C1 Ge4 Si2 Sn3 (#44) by GGA-PBEsol => density of states within about 0.4 eV of the Fermi energy 0.090 states/eV per atom, energy of mixing ΔE_mix (reference states: Si5CGe4 and Sn5CGe4, both in space group Imm2) -28.46 meV atom⁻¹
Au1 Be1 (#198), neutral Be on the Au site, periodic cell with 32 atoms by r2SCAN meta-GGA => density of states within about 0.4 eV of the Fermi energy 0.195 states/eV per atom